Calculated properties

* monoclinic La₄BiTe₂S [P2/m, #10]: r²SCAN+rVV10 number of electrons in occupied 5d states per La atom 2.1, number of electrons in occupied 4f states per La atom 0.2, DOS-weighted average of E − EF over occupied La 4f states -2.04 eV, number of electrons in occupied 6s states per Bi atom 1.5, DOS-weighted average of E − EF over occupied Bi 6s states -10.93 eV, number of electrons in occupied 6p states per Bi atom 3.6